Simulation summary

Task: estimate the PBEsol result for Cs4BiSbO5 in Cm (remark: doubtful: the cell and its end members may not have kept one structure).
Answer: enthalpy of mixing ΔH_mix from the Cm end members Cs4Sb2O5 and Cs4Bi2O5 -2.964 meV atom⁻¹